Calculated properties

Within ωB97M-V/SMD//B3LYP-D4, aqueous hydrolytic cleavage of the Si–Si bond of SiH3–SiH3 by water, a molecular cluster model of silicon (extra explicit H2O: 2, medium: pure water, mechanism: direct with no adduct) (remark: this method missed its lab check) is found to have a Gibbs energy of the reactant complex relative to the separated reactants (25 °C) of 22.2 kJ/mol, a Gibbs energy of the transition state relative to the separated reactants (Si-O forms, Si-Si breaks and H transfer, 25 °C) of 145.6 kJ/mol and a Gibbs energy of the product complex relative to the separated reactants (25 °C) of -57.4 kJ/mol.

Within HSE06 on r2SCAN geometries, an O atom (bonded to 1 In and 4 Zn; 3.35 Å from the defect) at an O vacancy holding one H (charge -1; as H on metal; the missing O was bonded to 4 Zn; nearest metals Zn at 1.7 Å, Zn at 1.7 Å, Zn at 1.9 Å, Zn at 2.3 Å and Zn at 3.2 Å) in amorphous In-Zn-O with In:Zn = 1:2 (remark: such values missed their lab check; a learned potential made the glass; it may ionize in a larger cell; metals trap two of the electrons, and in HSE06 such forms are almost never as stable as charge +1; the sign means little, as η is near 1) is found to have a quadrupole coupling C_Q of ¹⁷O of -2.11 MHz.

the gas-phase protolysis NbHCl4 + H2 → NbH2Cl3 + HCl was studied in PW6B95-D3(BJ)//ωB97X-D3(BJ) (remark: the same calculation in ωB97M-V missed its lab check on transition metals' reaction enthalpies), where its reaction enthalpy at 298 K equals 124.9 kJ/mol.

the InCl2(H2O)-SbH2 InSb cluster at the second transition state of aqueous H2O2 oxidation of its In-Sb bond (3 further explicit waters, etchant at 1 mol/L, multistep oxidation; at this point: Sb-O forms, In-Sb breaks and O-O breaks) was studied in ωB97M-V/SMD//B3LYP-D4, where its In-Sb Wiberg bond order (bond to the leaving group) equals 0.74, its intrinsic atomic orbital charge on the central In equals 1.00 e and its intrinsic atomic orbital charge on the leaving Sb equals 0.18 e.

The reaction Si-O + HCl → Si-Cl + H-O of one molecule with one Si-O bond in low-density amorphous SiO2 (one typical bond, r = 1.62 Å, θ(Si–O–Si) = 129°, nearest neighbors of attacked Si: 4 O, of leaving O: 2 Si) was studied in PBE0-D3(BJ) on r2SCAN+rVV10 geometries (remark: the glass is a bond-switching model), where its calculated gap of the cell at Γ (before the molecule comes) equals 8.21 eV, its calculated gap of the cell at Γ (with the molecule beside it, before it reacts) equals 7.83 eV, its calculated gap of the cell at Γ (at the transition state) equals 6.65 eV and its calculated gap of the cell at Γ (in the product) equals 7.90 eV.

Within HSE06, As on Si's site next to F on C's site in 4H-SiC in P63mc (4H polytype, charge +1, spin 1/2, on the hexagonal site of Si and the quasi-cubic site of C, about C1 symmetry, nucleus: As with 3 C at 1.96 to 2.00 Å, part of the defect, 3.16 Å from the atom with the most spin) (remark: the isotropic part lacks core polarization; in a test radical the isotropic part was over 25% off the all-electron value) is found to have a principal ⁷⁵As hyperfine value (smallest in size) of 759 MHz, a principal ⁷⁵As hyperfine value (middle in size) of 783 MHz and a principal ⁷⁵As hyperfine value (largest in size) of 839 MHz.

Within DD-RSH-CAM, Ag on Ga's site in luzonite Ga3AlAs4 in P-43m (an ordered alloy) (remark: a charge may not be stable) is found to have a highest stable charge of 1 e and a lowest stable charge of -2 e.

A vacancy of N next to interstitial H in β-Si3N4 in P63/m (on the N site with 3 Si neighbours at a mean 1.73 Å, net spin 0 μB at charge 0 and 1 μB at charge -1, in a metastable form at charge -1) was studied in r²SCAN (remark: one charge is never the lowest (negative U); such values missed their lab check), where its relaxation energy (charge 0, from the geometry of charge -1) equals 0.83 eV, its Huang Rhys factor (charge 0, from the geometry of charge -1) equals 16, its effective phonon energy (charge 0, along the 0/-1 configuration coordinate) equals 43 meV, its relaxation energy (charge -1, from the geometry of charge 0) equals 0.74 eV, its Huang Rhys factor (charge -1, from the geometry of charge 0) equals 15 and its effective phonon energy (charge -1, along the 0/-1 configuration coordinate) equals 41 meV.

a single Ag atom adsorbed on Mo(110) at a biaxial strain of −3% was studied in r2SCAN+rVV10 (remark: this method missed its lab check on metal adatoms), where its adsorption energy from the free atom (negative if bound) equals -3.077 eV.

Within r2SCAN+rVV10, the band of the antisymmetric N-C stretch of CH3 bonded to N (mixed with the rock of CH3 bonded to N; the 3rd highest in wavenumber of 3 such; 3 modes per cell) at the reacting site after the step Ti(NMe2)4 → Ti(NMe2)3* + NMe2* on bare (111)-oriented Ir (slab model with a cell area of 1.0 nm²) (remark: such values missed their lab check in r2SCAN+rVV10; the product may have lower forms) is found to have a harmonic wavenumber (intensity-weighted mean) of 1025 cm-1 and a harmonic wavenumber with D in place of H of 806 cm-1.

the aqueous cleavage of the Si-N bond of Si(OH)3-NHSi(OH)3 (a cluster model of silicon nitride) by HO2⁻ (keeping its O-O bond) (3 further explicit waters, etchant at 1 mol/L, associative path) was studied in LC-ωPBE-D3(BJ)/SMD//B3LYP-D4 (remark: this method missed its lab check; ωB97M-V's Si-N barriers are far below those from measured etch rates), where its Gibbs energy barrier at 25 °C (largest rise from the reactants or any minimum reached first) equals 44.8 kJ/mol and its log10 of the Eyring rate per bond in s⁻¹ (25 °C, 1 mol/L of etchant) equals 4.9.

Within r2SCAN+rVV10, a slab model of the antipolar orthorhombic Pbca Hf0.5Zr0.5O2 (211) surface (free-standing, 5 cation layers) (Miller indices w.r.t. a = 10.0, b = 5.2, c = 5.1 Å, alternating Hf/Zr planes, free in-plane lattice, areas normalized to the unrelaxed cut, clean) (remark: not checked against measurements) is found to have a surface energy (mean of both faces) of 1.51 J/m², an energy relative to the bulk monoclinic (P21/c) phase of 447.2 meV per cation, an energy of the crystal that it was cut from relative to the bulk monoclinic (P21/c) phase of 21.6 meV per cation and a magnitude of the difference between its faces' vacuum levels of 0.06 eV.

The N–Sn complex (N_i–Sn_Hf) in monoclinic HfO2 in P21/c (charge 0, spin 1/2, about C1 symmetry, nucleus: N with 1 O at 1.32 Å, 1 Sn at 2.09 Å and 2 Hf at 2.25 to 2.41 Å, part of the defect and with the most spin) was studied in HSE06, where its isotropic ¹⁴N hyperfine coupling a equals 18.6 MHz, its axial ¹⁴N hyperfine coupling b (A∥ = a + 2b) equals 28.9 MHz, its net spin on the atom (in its Voronoi cell) equals 0.539 electrons, its net s spin on the atom (in its PAW sphere) equals 0.013 electrons and its net p spin on the atom (in its PAW sphere) equals 0.360 electrons.

Within binary-encounter-Bethe (BEB) theory on G0W0 levels//ωB97X-D3(BJ), gaseous FeH(CO) (name: carbonylhydridoiron) (remark: not checked against measurements) is found to have a total electron-impact ionization cross section at 70 eV of 7.61 Å², a total electron-impact ionization cross section at 100 eV of 7.71 Å², a total electron-impact ionization cross section at 200 eV of 6.71 Å², a total electron-impact ionization cross section at 500 eV of 4.35 Å² and a total electron-impact ionization cross section at 1000 eV of 2.77 Å².

Within LAK on r2SCAN geometries, tantalum-doped α-Ga2O3 (R-3c), 6.25% Ga-site substitution, 2.6×10²¹ cm⁻³ (neutral dopants in a periodic supercell, undoped r2SCAN lattice parameters, without SOC) (remark: not checked against measurements; dopant states pin the Fermi level, so the carrier count is an estimate) is found to have a shift of the valence band edge on doping (aligned at the host's cores) of -0.099 eV, a spectral weight kept by the valence band edge of 94 %, a share of the valence band edge on Ta of 0.2 %, a spin splitting of the valence band edge (minority minus majority) of 0.013 eV, a shift of the conduction band edge on doping (aligned at the host's cores) of 0.158 eV and a spectral weight kept by the conduction band edge of 96 %.

Within rev-vdW-DF2//r2SCAN+rVV10, the reaction Ga* + F* + Zn(C2H5)2(g) → Ga(C2H5)* + ZnF(C2H5)(g) at a top Ga atom (originally bonded to 3 N and 3 F) on GaN(0001), with three F for every four top Ga atoms (1.40 nm² cell) (remark: not checked against measurements; the polar slab has an unscreened field) is found to have a reaction energy of the ligand's uptake of -0.51 eV.